Computed values

r²SCAN predicts that the tetragonal (P42/nmc) phase of ZrO2 doped with Mg on 3.12% of cation sites, with 1.56% of the O sites vacant for charge compensation (in-plane lattice fixed to the polar phase's (001) plane at -2% biaxial strain, most stable orientation of this phase, one Zr31MgO63 special quasirandom structure) (remark: the same calculation in r2SCAN+rVV10 missed its lab check) has an orientationally averaged static dielectric constant, clamped cell of 41.6, an out-of-plane static dielectric constant (constant strain, c axis in plane) of 57.5, a minimum principal value of the static relative permittivity tensor at fixed strain of 19.0, a median principal value of the static relative permittivity tensor, constant strain of 47.7 and a largest principal static dielectric constant at fixed strain of 58.3.

DD-PBE0 gives N_O in amorphous Ga-Zn oxide (Ga:Zn = 5:1) (at an O position whose bonds measured 1.81 and 1.84 Å to Ga and 2.08 Å to Zn before the defect was introduced) (remark: a learned potential made the glass; not checked against measurements, and a related check on crystals missed; a single hole may be bound too weakly; one site in one model) a correlation energy U of 0.41 eV.

r²SCAN gives an O atom (bonded to 2 In and 2 Zn; 2.46 Å from the defect) (the lower in coupling of 2 such) at interstitial H (charge -1; as H on metal; nearest metals In at 1.8 Å, Zn at 1.8 Å, In at 2.8 Å, Zn at 2.8 Å and Zn at 3.0 Å) in amorphous In-Ga-Zn-O (In:Ga:Zn = 3:1:2) (remark: such values missed their lab check; a learned potential made the glass; usually not the lowest form at this charge; includes a lasting rearrangement of the glass) an oxygen-17 quadrupolar coupling C_Q of -1.82 MHz and an asymmetry parameter of the nuclear quadrupole interaction of 0.15.

rev-vdW-DF2 predicts that an ordered monolayer of the silanetriol C18H40O3Si (O-H* + R-Si(OH)3 → O-Si(OH)2R* + H2O, R = octadecyl) on 4H-SiC(0001), with one OH on each top Si atom (2-molecule cell, 3.49 molecules/nm²) (remark: on the hexagonally stacked one of this polytype's two terraces; the silanes aren't cross-linked; a proton has passed between the heads, so the equation gives their average form) has a N_gauche in the tails of 1 per cell, an avg. no. of bonds to substrate of 1 per molecule and an average Si–O bond length (molecule–surface) of 1.65 Å.

TASK on r2SCAN geometries predicts that GaN:Be (P6₃mc) with [Be] = 9.2×10²⁰ cm⁻³ (2.08% of Ga sites) (periodic dopants in charge state q = 0, undoped lattice parameters from r2SCAN, w/o SOC) (remark: the same calculation in HSE06 missed its lab check) has a hole optical effective mass along c from the rigid bands of the pristine host at equal carrier density of 1.43 m0 and an optical effective mass perpendicular to the c axis of the undoped host in the rigid-band approximation at the same hole concentration of 1.40 m0.

GGA-PBEsol gives the Σ33 (441)[1-10] symmetric tilt grain boundary in bcc Mo (remark: not checked against measurements) a work of separation (W_sep) of 4.73 J/m^2.

r2SCAN+rVV10 gives initially bare amorphous InGaZnO4, after adsorbing 6.9 H per nm² (1.16 nm² cell) (remark: a rebuilt layer, which a real surface needn't reach; one patch of a glass that a learned potential made) an average Bader charge, before surface modification, on surface O atoms that receive 1 added H of -1.25 e, a Q_Bader (mean, after modification) of surface O bonded to 1 added H of -1.27 e, a mean length of the intact back bonds to Ga, In, Zn before the modification (surface O bonded to 1 H of the added atoms) of 1.906 Å and a mean length of the intact back bonds to Ga, In, Zn after the modification (surface O bonded to 1 H of the added atoms) of 1.939 Å.

a collision-limit estimate on r2SCAN-D4//PBE0-D3(BJ) gives the gas-phase reaction GeMe3(CF3) → GeMe3 + CF3 (remark: not checked against measurements) an upper bound on log10(k∞/s⁻¹) at 200 °C of -15.7, an upper bound on log10(k∞/s⁻¹) at 300 °C of -9.6 and an upper bound on log10(k∞/s⁻¹) at 400 °C of -5.3.

PBEsol (partly with r2SCAN force constants) + T-matrix and Boltzmann transport predicts that Rh at a substitutional site in carbon (C) in Fd-3m, no. 227 (+1 charge state, 1 × 10²⁰ defects per cm³, excluding phonon scattering by free carriers) (remark: the same calculation in r2SCAN missed its lab check on dopants that give free carriers; from a small supercell, whose images affect the defect strongly) has a phonon thermal conductivity at room temperature with the defect's mass mismatch but unchanged force constants of 546 W m⁻¹ K⁻¹ and a lattice thermal conductivity at room temperature with defect scattering from force-constant changes only of 985 W m⁻¹ K⁻¹.

r2SCAN+rVV10 predicts that the reaction O-H* + HfCp(NMe2)3 → O-Hf(C5H5)(NMe2)2* + HNMe2 (HfCp(NMe2)3 = (cyclopentadienyl)tris(dimethylamido)hafnium) at a full inhibitor layer of butylamine (bound by BuNH2 + OH* → C4H10N* + H2O; 4.2 per nm²) on a-HfO2 with a surface OH coverage of 6.7 per nm² (1.19 nm² supercell) (remark: not checked against measurements; a spectator ligand has slipped on or left its metal; a surface atom is drawn up, over an unknown barrier; one patch of a glass that a learned potential made) has an E(adsorbed products) − E(separated reactants) of 2.12 eV.

optB88-vdW//PBE0-D3(BJ) gives the gas-phase reaction Ni(EtCp)2 → Ni(EtCp)(CH3) + cyclo[C(CH2)CHCHCHCH] (remark: not checked against measurements) a reaction enthalpy at 298 K of 239.2 kJ mol⁻¹.

HSE06 on r2SCAN geometries gives an In atom (bonded to 4 O; to 6 O without the defect; 2.39 Å from the defect) at an O vacancy (charge +2; the missing O was bonded to 3 In and 1 Ga; nearest metals In at 2.4 Å, In at 2.4 Å, In at 2.7 Å, Ga at 3.0 Å and Ga at 3.5 Å) in amorphous In-Ga oxide (In:Ga = 3:1) (remark: such values missed their lab check, which had only other elements; a learned potential made the glass; includes a lasting rearrangement of the glass; the sign means little, as η is near 1) a ¹¹⁵In quadrupolar coupling constant C_Q of -341 MHz.